Crystal	Space group	Theory	Energy of formation [eV per atom]
C1 Gd3 Sb1	Pm-3m, no. 221	PBE	-0.7
HfVTaN3	P3m1	PET-OMat-S (machine-learned potential)	-1.2